Crystal, System, Functional, Remark, Intensity-weighted mean harmonic frequency [cm⁻¹]
"α-quartz SiO2(0001), geminal silanol density 9.7 nm⁻²", "band of the O-H stretch of hydrogen-bonded OH bonded to Si (the lower in wavenumber of 2 such; 4 modes per cell) at the reacting site before the step O-H* + HfCl4 → O-HfCl3* + HCl, 1.4 nm² cell", GGA-PBEsol, such values missed their lab check in r2SCAN+rVV10, 3155